Calculated properties

twofold-coordinated N with a dangling bond (bonded to two Si) near the Si₃N₄/Si(001) interface, 4.2 Å into the amorphous Si3N4 from interface 2 by HISS (remark: one site in one model; shallow levels aren't counted) => single stable charge state over the full range of EF in the Si gap -1 e
the aqueous conversion of [Ni(C2H4N4)(OH)(H2O)4]⁺ (octahedral, triplet, ligand bound by 1 ring N, protonated at ring N) to [Ni(C2H3N4)(H2O)5]⁺ (octahedral, triplet, ligand bound by 1 ring N), balanced by liquid water; ligand, in any protonation state: 3-amino-1,2,4-triazole by r²SCAN-D4/SMD//B3LYP-D4 with no outer waters (remark: not checked against measurements) => standard Gibbs energy difference (products − reactants) at 25 °C 2.1 kJ/mol
La on Al's site in a stack of amorphous Al2O3 between Mo(110) electrodes with 6.2 more O per nm², 2.4 Å from the electrode's outer plane at interface 1, at a site bonded to 5 O, 8.9×10¹³ per cm² by LAK (remark: one site in one model) => Bader electrons gained by the electrode from the defect 0.02, net atomic charge of La from Bader analysis 2.01 e
AlHCl* → AlCl* + H* on the Al-terminated RuAl(100) surface by optB88-vdW//rev-vdW-DF2 (remark: the same calculation in rev-vdW-DF2 missed its lab check) => activation energy from the adsorbed reactant 0.80 eV
reaction MoH2Cp2* + O* → MoH2(cyclo[CCHCHCHCH])(Cp)* + OH* on Mo(110) by harmonic transition-state theory on rev-vdW-DF2 (remark: this method missed its lab check on barriers) => log10(k_rev/s⁻¹) at 300 °C, per site at unit coverages 1.3
clean Ru(0001), reaction [C6H17N2Si]* + Ru(PhEt)(Et-chd) → [C6H17N2Si]Ru(PhEt)* + Et-chd (Ru(PhEt)(Et-chd) = (1-ethyl-1,4-cyclohexadiene)(ethylbenzene)ruthenium) at a full inhibitor layer of bis(dimethylamino)dimethylsilane (bound by SiMe2(NMe2)2 → SiC6H17N2* + ½ H2; 1.9 per nm²), 1.57 nm² cell, gas at 10 Pa by transition-state theory on optB88-vdW//r²SCAN+rVV10 (remark: not checked against measurements; from a constrained structure, not a true saddle; the separated products may be too high; with estimated vibrations) => lg(r_net / s⁻¹) per site, competing pathways excluded, T = 150 °C -22.6, lg(r_net / s⁻¹) per site, competing pathways excluded, T = 250 °C -18.4, lg(r_net / s⁻¹) per site, competing pathways excluded, T = 350 °C -15.4
amorphous InGaZnO4 with 6.9 OH per nm², Cl atom (in ClHSi; bonded to Si; accepting an H bond from O) of the adsorbed product of the step O-H* + O-SiHCl2* → (O)2SiHCl* + HCl (earlier: SiHCl3 binds at O-H and loses Cl as HCl), coverage 0.86 per nm² by PBEsol ΔSCF on r²SCAN+rVV10 geometries (remark: not checked against measurements; one small patch, and a learned potential made the glass; the surface is metastable, as it has a lower form; the product may have lower forms) => Cl 2p3/2 XPS chemical shift referenced to the Cl atom bonded to Si in the free SiHCl₃ molecule -2.16 eV
splitting of SiI₂CH₂CHCH₂* into CH₂CHCH₂* + SiI₂* on the mixed nickel/silicon-terminated NiSi(111) surface by r²SCAN+rVV10//rev-vdW-DF2 (remark: the same calculation in rev-vdW-DF2 missed its lab check; no saddle was found on the path) => energy of the highest point on the proposed path relative to the adsorbed reactant 1.40 eV
clean Si₀.₅Ge₀.₅(100)-p(2×2) with buckled dimers, SiCl4 adsorbed, 1.22 nm² cell by r²SCAN+rVV10 (remark: not checked against measurements; one random arrangement of the alloy) => non-dissociative adsorption energy (negative if bound) -0.45 eV
the gas-phase reaction TaFCl4 → TaFCl3 + Cl by ωB97M(2)//PBE0-D3(BJ) => bond dissociation enthalpy, ΔH_298 373.8 kJ/mol
bare monoclinic HfO2(-111), ordered monolayer of the carboxylic acid C13H23F3O2 (R-COOH → RCOO* + H*, R = 12,12,12-trifluorododecyl, H* on a surface anion), 4.58 molecules per nm², 2 per cell by r²SCAN+rVV10 on rev-vdW-DF2 geometries (remark: this kind of calculation missed its lab check; such changes were mostly too negative) => vacuum level shift ΔE_vac on coating, excluding band bending 1.32 eV
Al,F-codoped polar orthorhombic ZrO₂ (Pca2₁) with Al on 12.5% of cation sites and F on 6.25% of anion sites, stress-free, one quasi-random Zr28Al4O60F4 cell by PBEsol (remark: not checked against measurements; the polar phase is strongly distorted; a more distorted form of the stress-free polar phase is lower; uncertain, as one strain is very soft) => Hill-averaged bulk modulus 160 GPa, GH 66 GPa
Cu (Fm3̄m, #225), suspended (111)-oriented film, 0.62 nm in thickness,, 3 atomic layers, 300 K, current along [1-21] by r2SCAN (remark: not checked against measurements) => ballistic conductance per unit width at E − EF = -0.2 eV 8.98 G₀/nm, ballistic conductance per unit width at E − EF = -0.1 eV 9.25 G₀/nm, ballistic conductance per unit width at E − EF = +0.1 eV 9.62 G₀/nm, ballistic conductance per unit width at E − EF = +0.2 eV 9.67 G₀/nm
CO(ads) on a-Al₂O₃, OH site density 7.2 /nm², coverage 0.90 per nm², intact by r²SCAN+rVV10 (remark: one small patch, and a learned potential made the glass; the surface is metastable, as it has a lower form) => shortest adsorbate–surface C–Al distance 2.26 Å, largest Δd(C-O) on adsorption -0.004 Å
amorphous WO₃ surface bearing 4.1 OH groups per square nanometer, a model of the native oxide on W metal, reaction O-H* + HfCpCl3 → O-Hf(C5H5)Cl2* + HCl (HfCpCl3 = trichloro(cyclopentadienyl)hafnium), 1.46 nm² cell by r²SCAN+rVV10 (remark: one patch of a glass that a learned potential made) => dTS(H–Cl) of the bond formed in the reaction 1.39 Å, dTS(Hf–O) of the bond formed in the reaction 2.29 Å, dTS(O–H) of the bond cleaved in the reaction 1.48 Å, dTS(Hf–Cl) of the bond cleaved in the reaction 2.79 Å, lower bound on the saddle-point imaginary frequency 221 cm^-1, ΔE_ZPE of the transition state with respect to the isolated reactants -0.07 eV
PF₃/Co(0001) by optB88-vdW//rev-vdW-DF2 (remark: the same calculation in rev-vdW-DF2 missed its lab check) => adsorbate binding energy (negative = attractive) -1.48 eV, E_f [HF(g)/PH₃(g)/H₂(g) reference] -3.02 eV